transition-state theory on r2SCAN-D4//PBE0-D3(BJ) run on gas-phase reaction InH2(OH) → InH + H2O (remark: not checked against measurements) finished: log10 of the high-pressure-limit rate constant in s⁻¹ at 200 °C = -5.5, log10 of the high-pressure-limit rate constant in s⁻¹ at 300 °C = -2.1, log10 of the high-pressure-limit rate constant in s⁻¹ at 400 °C = 0.2
transition-state theory on CCSD(T)//PBE0-D3(BJ) run on gas-phase reaction GeCl3(OiPr) → GeCl3(OH) + propene (remark: not checked against measurements) finished: log10 of the high-pressure-limit rate constant in s⁻¹ at 200 °C = -12.1, log10 of the high-pressure-limit rate constant in s⁻¹ at 300 °C = -7.5, log10 of the high-pressure-limit rate constant in s⁻¹ at 400 °C = -4.3
transition-state theory on PBE0-D3(BJ) run on gas-phase reaction In(vinyl)Cl2 → InHCl2 + C2H2 (remark: not checked against measurements) finished: log10 of the high-pressure-limit rate constant in s⁻¹ at 200 °C = -15.7, log10 of the high-pressure-limit rate constant in s⁻¹ at 300 °C = -10.6, log10 of the high-pressure-limit rate constant in s⁻¹ at 400 °C = -7.0
transition-state theory on r2SCAN-D4//PBE0-D3(BJ) run on gas-phase reaction AsH2(OtBu) → AsH + tBuOH (remark: not checked against measurements; the products need a change of spin) finished: log10 of the high-pressure-limit rate constant in s⁻¹ at 200 °C = -8.0, log10 of the high-pressure-limit rate constant in s⁻¹ at 300 °C = -4.3, log10 of the high-pressure-limit rate constant in s⁻¹ at 400 °C = -1.6
transition-state theory on ωB97M-V//PBE0-D3(BJ) run on gas-phase reaction GeCl3(NMe2) → GeHCl3 + MeN=CH2 (remark: not checked against measurements) finished: log10 of the high-pressure-limit rate constant in s⁻¹ at 200 °C = -20.9, log10 of the high-pressure-limit rate constant in s⁻¹ at 300 °C = -14.9, log10 of the high-pressure-limit rate constant in s⁻¹ at 400 °C = -10.7
transition-state theory on PBE0-D3(BJ) run on gas-phase reaction Hf(vinyl)(OMe)3 → HfH(OMe)3 + C2H2 (remark: not checked against measurements) finished: log10 of the high-pressure-limit rate constant in s⁻¹ at 200 °C = -10.1, log10 of the high-pressure-limit rate constant in s⁻¹ at 300 °C = -6.0, log10 of the high-pressure-limit rate constant in s⁻¹ at 400 °C = -3.1
transition-state theory on ωB97M-V//PBE0-D3(BJ) run on gas-phase reaction BH2I → BH + HI (remark: not checked against measurements; the saddle lies below the separated products) finished: log10 of the high-pressure-limit rate constant in s⁻¹ at 200 °C = -30.0, log10 of the high-pressure-limit rate constant in s⁻¹ at 300 °C = -22.1, log10 of the high-pressure-limit rate constant in s⁻¹ at 400 °C = -16.6
transition-state theory on r2SCAN-D4//PBE0-D3(BJ) run on gas-phase reaction Hf(MeCp)(OiPr)3 → Hf(MeCp)(OH)(OiPr)2 + propene (remark: not checked against measurements) finished: log10 of the high-pressure-limit rate constant in s⁻¹ at 200 °C = -13.0, log10 of the high-pressure-limit rate constant in s⁻¹ at 300 °C = -8.3, log10 of the high-pressure-limit rate constant in s⁻¹ at 400 °C = -5.0